Calculated properties

[r2SCAN+rVV10] NbTeSe (space group P3m1): average Bader charge of Nb = 1.40 e, average Bader charge of Te = -0.55 e, average Bader charge of Se = -0.84 e
[DFT-r2SCAN] trigonal CaScOsO6 (space group P-31c, #163): bulk resistivity times mean free path along the axis where the product is largest = 168 ×10⁻¹⁶ Ω m², transport spin polarization Pt = 100 %
[DFT-r2SCAN] trigonal SrInAlGe2 (space group P3m1, #156): magnitude of CQ(In) = 47.4 MHz, highest-frequency In NQR line = 7.89 MHz, electric field gradient Vzz at Al = 0.43 ×10²¹ V/m², EFG asymmetry parameter η at the Al site = 0.00, magnitude of CQ(Al) = 1.52 MHz, highest-frequency Al NQR line = 0.456 MHz
[DFT-r2SCAN] orthorhombic Ti5Ta2Rh (space group Fmm2, #42): Ti 3d contribution to N(EF) in states per eV per Ti atom = 1.14, Ta 5d contribution to N(EF) in states per eV per Ta atom = 1.32, Rh 4d contribution to N(EF) in states per eV per Rh atom = 0.35
[DFT-r2SCAN] BaIr12B6 (space group R-3m): plasma frequency ωp = 2.82 eV, Fermi velocity vF (rms) = 2.43 ×10⁵ m/s, resistivity–mean free path product (ρλ) = 16.6 ×10⁻¹⁶ Ω m², min. plasma freq. = 2.67 eV, maximum plasma frequency = 3.10 eV, ρλ along the most favorable axis = 16.2 ×10⁻¹⁶ Ω m²
[r2SCAN+U] CoNb2(P2O7)3 (space group P21/c): valence-band separation Ev1 − Ev2 within the VBM spin channel = 0.00 eV, magnitude of the VBM offset between spin channels = 0.67 eV
[DFT-r2SCAN] UIrGa (space group P-62m): formation enthalpy = -0.75 eV atom⁻¹
[DFT-r2SCAN] orthorhombic Ir3Zn2Si (space group Cmmm, #65): V/N = 13.2 Å3/atom
[DFT-r2SCAN] orthorhombic Y4RhSn8 (space group Pmm2, #25): Y 4d contribution to N(EF) in states per eV per Y atom = 0.53, Rh 4d contribution to N(EF) in states per eV per Rh atom = 0.52, Sn 5s contribution to N(EF) in states per eV per Sn atom = 0.040, Sn 5p contribution to N(EF) in states per eV per Sn atom = 0.30
[r2SCAN+rVV10 shifted to the HSE06 gap] trigonal RbTlPaBr6 (space group P-31c, #163): refractive index for 589 nm light polarised normal to the c axis = 1.79, refractive index along the c axis at 589 nm = 1.76
[r2SCAN + spin-orbit coupling] C12H12Br4O2 (space group C2/c): valence-band spin splitting = 0.00 meV, linear-in-k valence-band spin-splitting parameter = 0.00 eV Å, energy separation of the spin-split conduction bands = 0.00 meV, spin-splitting parameter α of the conduction band = 0.00 eV Å
[DFT-r2SCAN] hexagonal Zr6CuIn2 (space group P-62m, #189): electric field gradient Vzz at Cu = 5.85 ×10²¹ V/m², EFG asymmetry parameter η at the Cu site = 0.00, magnitude of CQ(Cu) = 31.1 MHz, highest-frequency Cu NQR line = 15.6 MHz, electric field gradient Vzz at In = 17.0 ×10²¹ V/m², EFG asymmetry parameter η at the In site = 0.00
[r2SCAN+rVV10] Cs2KBiCl6 (space group P21/c): average Bader charge of Cs = 0.88 e, average Bader charge of K = 0.85 e, average Bader charge of Bi = 1.77 e, average Bader charge of Cl = -0.73 e
[DFT-r2SCAN] orthorhombic Ca3GaP3 (space group Cmce, #64): energy offset between the first and second valence bands = 0.01 eV
[DFT-r2SCAN] tetragonal CaCo4Sn2Ge4 (space group I-42m, #121): minimum Co–Ge interatomic distance = 2.29 Å, minimum Co–Sn interatomic distance = 2.57 Å, minimum Ca–Ge interatomic distance = 3.02 Å
[DFT-r2SCAN] tetragonal FeRh3Ga2 (space group P4/mmm, #123): formation enthalpy = -0.58 eV atom⁻¹
[DFT-r2SCAN] hexagonal ZrV2 (space group P63/mmc, #194): imaginary part of the interband dielectric function at 0.5 eV = 99, imaginary part of the interband dielectric function at 0.75 eV = 64, imaginary part of the interband dielectric function at 1 eV = 38, imaginary part of the interband dielectric function at 1.25 eV = 32, imaginary part of the interband dielectric function at 1.5 eV = 37, imaginary part of the interband dielectric function at 2 eV = 34
[DFT-r2SCAN] La5In (space group Cmmm): elastic modulus c44 = 21.7 GPa, elastic modulus c55 = 29.4 GPa, elastic modulus c66 = 15.2 GPa
[r2SCAN+rVV10] tetragonal Na4OAt2 (space group I4/mmm, #139): average Bader charge of Na = 0.84 e, average Bader charge of O = -1.62 e, average Bader charge of At = -0.87 e
[r2SCAN+rVV10 shifted to the HSE06 gap] monoclinic Ba2SnTe4 (space group P21/c, #14): long-wavelength refractive index = 2.88, ε∞ = 8.30, index of refraction at 589 nm = 3.22, long-wavelength birefringence = 0.362, optical anisotropy Δn (589 nm) = 0.504, direct-transition absorption onset at α = 1 × 10⁴ cm⁻¹ = 1.44 eV
[DFT-r2SCAN] hexagonal Ca3Mg2Ag3 (space group P63/mcm, #193): width of the energy range where the principal components of Re ε differ in sign = 0.00 eV, absorptive part ε2 of the interband dielectric function averaged from 800 to 2500 nm = 39
[DFT-r2SCAN] tetragonal Cu15Al4Sn (space group P4/mmm, #123): DOS(EF) (with SOC) = 0.26 per eV per atom
[DFT-r2SCAN] Rb2RuO2F4 (space group C2/m): V/N = 16.2 Å3/atom
[DFT-HSE06] Ba3CdSb2O9 (space group P-3m1): computed VBM–CBM gap = 1.94 eV
[DFT-HSE06] orthorhombic BiMg2MnO6 (space group Cmcm, #63): largest magnitude of the magnetisation integrated over one Mn-centred atomic sphere = 1.50 μ_B
[r2SCAN+U] MnTeO4 (space group P21/c): average Bader charge of Mn = 1.62 e, average Bader charge of Te = 3.41 e, average Bader charge of O = -1.26 e
[DFT-r2SCAN] rhombohedral PrAu3Al7 (space group R-3c, #167): D(EF) = 0.18 per eV per atom
[DFT-r2SCAN] orthorhombic Nb3CrRu2 (space group Cmmm, #65): reflectance dip wavelength = 400 nm, reflectance at the dip = 56 %
[DFT-r2SCAN] BiF3 (space group Cmcm): computed direct band gap with SOC = 4.66 eV
[DFT-r2SCAN] Ag2Au3F6 (space group R-3c): Ag 4d contribution to N(EF) in states per eV per Ag atom = 0.29, Au 5d contribution to N(EF) in states per eV per Au atom = 0.78, F 2p contribution to N(EF) in states per eV per F atom = 0.16
[DFT-r2SCAN] tetragonal NbPd3Pt4 (space group I4/mmm, #139): Nb 4d contribution to N(EF) in states per eV per Nb atom = 0.53, Pd 4d contribution to N(EF) in states per eV per Pd atom = 0.73, Pt 5d contribution to N(EF) in states per eV per Pt atom = 0.55
[r2SCAN+rVV10] rhombohedral ZnScTe (space group R-3m, #166): D(EF) = 0.25 per eV per atom